{"compound": "(2×2)-O/Ru(0001) (0.25 ML, hcp hollow)", "system": "surface Ru atom (bonded to 9 Ru, and to C of the adsorbate; 1.2 Å below the adsorbate-free surface's top heavy atom) beside reacted HfCp2Me2 (split into C11H13Hf (on O) and CH3 (on Ru)), 0.99 nm⁻² coverage", "method": "RPBE ΔSCF on r2SCAN+rVV10 geometries", "remark": "its lab check passed, but had no case like this; other products may be lower", "Ru 3d5/2 core-level binding energy (CLBE, Fermi-level reference, aligned to one measured peak) [eV]": 279.67, "binding energy offset of the ruthenium 3d5/2 photoemission peak from the substrate's own peak [eV]": -0.32}